Compound	Space group	Method	Result
ScMn6Al6	Imm2, orthorhombic	r2SCAN	Sc 3d partial density of states at the Fermi level per eV per Sc atom 0.61; Mn 3d partial density of states at the Fermi level per eV per Mn atom 0.57; Al 3p partial density of states at the Fermi level per eV per Al atom 0.22
YFeNiP2	I-4m2	r2SCAN	Y 4d partial density of states at the Fermi level per eV per Y atom 0.31; Fe 3d partial density of states at the Fermi level per eV per Fe atom 0.65; Ni 3d partial density of states at the Fermi level per eV per Ni atom 0.26; P 3p partial density of states at the Fermi level per eV per P atom 0.14
RhAl4Ge	I41/amd, tetragonal	r2SCAN	Rh 4d partial density of states at the Fermi level per eV per Rh atom 0.14; Al 3p partial density of states at the Fermi level per eV per Al atom 0.23; Ge 4s partial density of states at the Fermi level per eV per Ge atom 0.029; Ge 4p partial density of states at the Fermi level per eV per Ge atom 0.25
La6AuZn	I4/mmm	r2SCAN	La 5d partial density of states at the Fermi level per eV per La atom 0.78; La 4f partial density of states at the Fermi level per eV per La atom 0.094; Au 5d partial density of states at the Fermi level per eV per Au atom 0.091; Zn 3d partial density of states at the Fermi level per eV per Zn atom 0.008